hydroxylated monoclinic ZrO2(-111) facet bearing 4.5 bridging OH groups per square nanometer, reaction O-H* + MoOF4 → O-MoOF3* + HF, 1.33 nm² surface unit cell by r2SCAN+rVV10 (remark: this method missed its lab check on barriers; a lower path may exist; includes a rearrangement of the surface) => reaction barrier from the adsorbed state 0.83 eV
Si0.5Ge0.5(100)-2×1 capped with one H per dimer atom, etch step (*Ge)Ge(OH)3 + H2O(g) → *GeH + Ge(OH)4(g) (H2O breaking the last Ge-Ge back bond; once the site has reacted with 2 H2O), surface unit cell of 1.22 nm² by r2SCAN+rVV10 (remark: this method missed its lab check on barriers; one random arrangement of the alloy) => energy barrier from the adsorbed state 1.63 eV, transition-state energy vs. reactants at infinite separation 1.14 eV, backward barrier from the adsorbed product state 1.41 eV
β-Si3N4(0001) with 6.0 OH and 6.0 NH per nm², carrying the product of Ru(dmbd)(CO)3 → Ru(dmbd)(CO)2* + CO, reaction Ru(dmbd)(CO)2* + H2 → Ru(dmbd)(CO)(H2)* + CO, 1.50 nm² cell by optB88-vdW//r2SCAN+rVV10 (remark: not checked against measurements; the adsorbed and transition states count from slightly different forms of the surface; the reference surface relaxed to a lower form; the slab has a lower form) => reaction barrier from the adsorbed state 1.70 eV
amorphous Al2O3 with 7.2 OH per nm², reaction O-H* + Mo(cht)(CO)3 → O-Mo(CO)3(cht·H)* (Mo(cht)(CO)3 = tricarbonyl(cycloheptatriene)molybdenum), 1.11 nm² cell by rev-vdW-DF2//r2SCAN+rVV10 (remark: r2SCAN+rVV10 missed its lab check on barriers; a lower path may exist; one patch of a glass that a learned potential made; the slab has a lower form) => reaction barrier from the adsorbed state 1.37 eV, ETS − E(separated reactants) 0.38 eV